Computed values

Calculations on a (113) slab of tetragonal Cr₃Ni₁₂Zn (P4/mmm) with PBEsol yield a γ_surf of 2.55 J/m^2.